Computed values

A C atom (in C9H17HfN2; bonded to 3 H and N; 2.7 Å above the adsorbate-free surface's top heavy atom; one of 2 alike) of reacted HfCp(NMe2)3 (split into C9H17HfN2 (on Al and N) and C2H6N (on Al)) on bare, unpassivated (10-10) AlN (surface concentration Γ = 0.59 nm⁻²) was studied in PBEsol ΔSCF on r2SCAN+rVV10 geometries (remark: its lab check passed, but had no case like this; other products may be lower), where its C 1s binding energy (referenced to the vacuum level of the adsorbate-free surface, calibrated to one measured line) equals 290.35 eV.